With r2SCAN with HSE06 band edges, we obtain for Cr on Y's site in YAG (Y3Al5O12) in Ia-3d (remark: less sure for a partly filled d or f shell; the host's gap may be too narrow; this method missed its lab check) a (0/+) CTL above the VBM of 1.70 eV, a donor ionization energy (0/+) of 4.55 eV, an acceptor ionization energy (-/0) of 4.26 eV and a (-/0) CTL below the CBM of 1.99 eV.

With HSE06, we obtain for Ir on Ti's site in cubic SrTiO3 in Pm-3m (remark: not converged with the cell's size; spin-orbit coupling matters here, and is left out; less sure for a partly filled d or f shell; the host's gap is unsure) a (2+/3+) CTL above the VBM of 0.34 eV and a (2+/3+) CTL below the CBM of 2.99 eV.

Calculations on the Al-vacancy pair (AlZn–VZn) in sphalerite SeZn (ground-state configuration in each charge state) with HSE06 (remark: not checked against measurements) yield an acceptor ionization energy (-/0) of 0.41 eV, a pressure coefficient of ε(0/-1) − E$_{V}$ of -26 meV/GPa and a d[E$_{C}$ − ε(0/-1)]/dP of 98 meV/GPa.

With r2SCAN, we obtain for the Hf vacancy (VHf) in HfO$_{4}$Zr in Pc, no. 7 (μ$_{tot}$(q = 0) = 0 μB, μ$_{tot}$(q = -1) = 1 μB) (remark: the same atoms are lower as another defect; this method missed its lab check) an acceptor ionization energy (-/0) of 0.68 eV and a (-/0) CTL below the CBM of 3.78 eV.

Calculations on free-standing 2H-WSe$_{2}$ monolayer with an Nb interstitial inside the layer with r2SCAN+rVV10+SOC (remark: the same atoms are lower as another defect; such values missed their lab check) yield a (0/+) CTL above the VBM of 0.65 eV, a donor ionization energy (0/+) of 0.76 eV, a defect level ε(+1/0) with respect to the vacuum level of -4.44 eV, an acceptor ionization energy (-/0) of 1.20 eV, a (-/0) CTL below the CBM of 0.21 eV and a defect level ε(0/-1) with respect to the vacuum level of -3.89 eV.

With DD-r2SCAN, we obtain for the Mg-Si pair (MgSi–SiC) in 4H-CSi in P6$_{3}$mc, no. 186 (ground-state configuration in each charge state) (remark: not checked against measurements) an acceptor ionization energy (-/0) of 1.56 eV, a pressure coefficient of ε(0/-1) − E$_{V}$ of 14 meV/GPa and a d[E$_{C}$ − ε(0/-1)]/dP of -11 meV/GPa.

With PBEsol on r2SCAN geometries, we obtain for an extra Pt atom in organosilicate glass (SiCOH), CH$_{2}$ bridge fraction 25% (ground-state site in each structural model, averaged over models) (remark: not checked against measurements; the glass is a bond-switching model) a (+/2+) CTL above the VBM of 0.24 eV, a (0/+) CTL above the VBM of 0.57 eV and an acceptor ionization energy (-/0) of 4.31 eV.

With DD-RSH-CAM, we obtain for As on O's site in rutile SnO2 in P42/mnm (remark: an unsure finite-size correction; the carriers may be the host's own; a charge may not be stable; the host's gap may be too wide; this method missed its lab check) a (5+/7+) CTL above the VBM of 0.99 eV and a (5+/7+) CTL below the CBM of 3.15 eV.

With HISS, we obtain for Ta on Al's site in α-Al2O3 in R-3c (net spin 1 μB at charge -3 and 0 μB at charge -4, in a metastable form at charge -4) (remark: one charge is never the lowest (negative U); this method missed its lab check) a (4-/3-) CTL above the VBM of 8.89 eV and a (4-/3-) CTL below the CBM of 0.55 eV.

Calculations on Mo interstitial in a-Ta$_{3}$N$_{5}$ (ground-state site in each structural model, averaged over models) with HSE06 on r2SCAN geometries (remark: not checked against measurements; a learned potential made the glass) yield a (5+/6+) CTL above the VBM of 1.42 eV, a (4+/5+) CTL above the VBM of 1.56 eV, a (3+/4+) CTL above the VBM of 1.63 eV and a (2+/3+) CTL above the VBM of 1.80 eV.

With r2SCAN, we obtain for an interstitial Y in PSG, P/Si = 0.125 (ground-state site in each structural model, averaged over models) (remark: not checked against measurements; the glass is a bond-switching model) a (+/3+) CTL above the VBM of 1.50 eV and a (0/+) CTL above the VBM of 4.40 eV.

With r2SCAN, we obtain for Sr on Hf's site next to interstitial H in HfO2 in Pca21 (in its lowest form at each charge) (remark: not checked against measurements) a (3-/-) CTL above the VBM of 3.29 eV, a pressure coefficient of ε(-1/-3) − E$_{V}$ of 8 meV/GPa and a d[E$_{C}$ − ε(-1/-3)]/dP of 3 meV/GPa.

Calculations on a substitutional F impurity at the O site (FO) in cubic O$_{3}$Sc$_{2}$ in Ia$\bar{3}$, no. 206 (μ$_{tot}$(q = +1) = 0 μB, μ$_{tot}$(q = 0) = 1 μB) with HISS (remark: this method missed its lab check) yield a (0/+) CTL above the VBM of 6.03 eV and a donor ionization energy (0/+) of 0.62 eV.

With r2SCAN, we obtain for a substitutional C impurity at the O site (CO) in c-In$_{2}$O$_{3}$ (total magnetic moment 1 μB for q = +5 and 0 μB for q = +4, metastable configuration at q = +4) (remark: it has rearranged away from the named sites; one charge is never the lowest (negative U); the same atoms are lower as another defect; an unsure charge correction; this method missed its lab check) a (4+/5+) CTL above the VBM of 0.67 eV and a (4+/5+) CTL below the CBM of 1.00 eV.

With HSE06, we obtain for a substitutional As impurity at the Te site (AsTe) in zinc-blende CdTe in F$\bar{4}$3m, no. 216 (μ$_{tot}$(q = 0) = 1 μB, μ$_{tot}$(q = -1) = 0 μB) (remark: one charge is never the lowest (negative U)) an acceptor ionization energy (-/0) of 0.15 eV and a (-/0) CTL below the CBM of 1.36 eV. In the lab, CdTe (F-43m) shows a defect level above the valence band of 90 meV (polycrystal, for As, acceptor, low-temperature photoluminescence).

With r2SCAN, we obtain for the P-vacancy pair (PGe–VSi) in zinc-blende GeSi (ordered alloy, total magnetic moment 2 μB for q = -1 and 1 μB for q = -2) (remark: the spin is unsure; this method missed its lab check) a (2-/-) CTL above the VBM of 0.65 eV and a (2-/-) CTL below the CBM of 0.12 eV.

With HSE06, we obtain for Tc on a lattice site (TcC) in cubic diamond (C) (μ$_{tot}$(q = +1) = 2 μB, μ$_{tot}$(q = 0) = 1 μB) a (0/+) CTL above the VBM of 1.21 eV and a donor ionization energy (0/+) of 4.09 eV.

With r2SCAN+rVV10, we obtain for a single C-for-S substitution in a freestanding 2H-MoS$_{2}$ monolayer strained in plane to ε$_{xx}$ = ε$_{yy}$ = −2% (remark: such values missed their lab check) an acceptor ionization energy (-/0) of 1.20 eV, a (-/0) CTL below the CBM of 0.82 eV, a defect level ε(0/-1) with respect to the vacuum level of -4.90 eV, a (2-/-) CTL above the VBM of 2.58 eV, a (2-/-) CTL below the CBM of -0.55 eV and a defect level ε(-1/-2) with respect to the vacuum level of -3.52 eV.

Calculations on the B-N pair (BSi–NO) in alpha-quartz O$_{2}$Si in P3$_{2}$21, no. 154 (ground-state configuration in each charge state) with HSE06 (remark: the spin is unsure; not checked against measurements) yield an acceptor ionization energy (-/0) of 3.43 eV, a pressure coefficient of ε(0/-1) − E$_{V}$ of -29 meV/GPa and a d[E$_{C}$ − ε(0/-1)]/dP of 134 meV/GPa.

With r2SCAN+rVV10 with HSE06 band edges, we obtain for Mo on Zn's site in ZnTe in F-43m (remark: spin-orbit coupling matters here, and is left out; less sure for a partly filled d or f shell; a charge may not be stable) a (2-/-) CTL above the VBM of 2.29 eV and a (2-/-) CTL below the CBM of 0.04 eV.

With HSE06, we obtain for the Al-F pair (Al$_\text{Ge}$–F$_\text{i}$) in Ge-I (ground-state configuration in each charge state) a (2-/0) CTL above the VBM of 0.59 eV, a pressure coefficient of ε(0/-2) − E$_{V}$ of -22 meV/GPa and a d[E$_{C}$ − ε(0/-2)]/dP of 74 meV/GPa.

With r2SCAN with HSE06 band edges + a hydrogenic model with r2SCAN's band mass, we obtain for a substitutional Te impurity at the P site (TeP) in c-BP (remark: this method missed its lab check) a (0/+) CTL above the VBM of 1.91 eV and a donor ionization energy (0/+) of 0.06 eV.

Calculations on an interstitial Ta atom (Ta$_\text{i}$) in CN$_{4}$Si$_{2}$ in Aea2, no. 41 with DD-RSH-CAM (remark: a lower state may be missing; spin-orbit coupling matters here, and is left out; less sure for a partly filled d or f shell; this method missed its lab check) yield a (+/2+) CTL above the VBM of 2.66 eV and a (+/2+) CTL below the CBM of 4.80 eV.

Calculations on Cu on Sn's site in free-standing monolayer 1T-SnS2 with HSE06 (remark: a charge is only barely stable; such values missed their lab check) yield a (2-/-) CTL above the VBM of 2.42 eV, a (2-/-) CTL below the CBM of 0.11 eV and a defect level ε(-1/-2) with respect to the vacuum level of -5.02 eV.

Calculations on an interstitial Co atom (Co$_\text{i}$) in alpha-As$_{2}$Te$_{3}$ in C2/m, no. 12 with r2SCAN+rVV10 with HSE06 band edges (remark: a lower state may be missing; spin-orbit coupling matters here, and is left out; less sure for a partly filled d or f shell; this method missed its lab check) yield an acceptor ionization energy (-/0) of 0.60 eV and a (-/0) CTL below the CBM of 0.16 eV.

With DD-RSH-CAM, we obtain for an interstitial As atom (As$_\text{i}$) in MgSe$_{4}$Zn$_{3}$ in P$\bar{4}$3m, no. 215 (ordered alloy) (remark: a lower state may be missing; the guest may have taken a host atom's site; this method missed its lab check) a (+/3+) CTL above the VBM of 0.84 eV and a (+/3+) CTL below the CBM of 2.54 eV.

With HSE06, we obtain for an interstitial Fe atom (Fe$_\text{i}$) in O$_{6}$Pb$_{2}$TiZr in R3m, no. 160 (remark: a lower state may be missing; less sure for a partly filled d or f shell; the host's gap is unsure; this method missed its lab check) a (3+/4+) CTL above the VBM of 1.14 eV, a (3+/4+) CTL below the CBM of 2.78 eV, a (2+/3+) CTL above the VBM of 1.80 eV and a (2+/3+) CTL below the CBM of 2.12 eV.

Calculations on Re on In's site in InAlP2 in P-4m2 with G₀W₀@r2SCAN + r2SCAN relaxation energies (remark: spin-orbit coupling matters here, and is left out; less sure for a partly filled d or f shell; not converged with the cell's size; not checked against measurements) yield a (0/+) CTL above the VBM of 0.97 eV and an acceptor ionization energy (-/0) of 2.02 eV.

Calculations on the P vacancy (VP) in zinc-blende GaP (μ$_{tot}$(q = +1) = 0 μB, μ$_{tot}$(q = 0) = 1 μB) with HISS (remark: one charge is never the lowest (negative U); this method missed its lab check) yield a (0/+) CTL above the VBM of 1.64 eV and a donor ionization energy (0/+) of 0.90 eV.

Calculations on W on Ge's site in Ge4Se3S in P-1 (an ordered alloy, on the 2i site with 1 S + 2 Se neighbours at a mean 2.53 Å) with DD-RSH-CAM (remark: spin-orbit coupling matters here, and is left out; less sure for a partly filled d or f shell) yield a (0/+) CTL above the VBM of 0.74 eV, a donor ionization energy (0/+) of 0.68 eV, an acceptor ionization energy (-/0) of 0.99 eV and a (-/0) CTL below the CBM of 0.42 eV.

With DD-RSH-CAM + a hydrogenic model with r2SCAN's band mass, we obtain for a substitutional Ba impurity at the In site (BaIn) in zinc-blende InSb (remark: an unsure finite-size correction; not converged with the cell's size; spin-orbit coupling matters here, and is left out; this method missed its lab check) a (0/+) CTL above the VBM of 0.44 eV and a donor ionization energy (0/+) of 0.00 eV.

Calculations on Ti_W in free-standing monolayer 2H-WTe$_{2}$ with dielectric-dependent range-separated hybrid r2SCAN (remark: such values missed their lab check) yield a (0/+) CTL above the VBM of 0.16 eV, a donor ionization energy (0/+) of 1.74 eV, a defect level ε(+1/0) with respect to the vacuum level of -5.04 eV, an acceptor ionization energy (-/0) of 0.80 eV, a (-/0) CTL below the CBM of 1.10 eV and a defect level ε(0/-1) with respect to the vacuum level of -4.40 eV.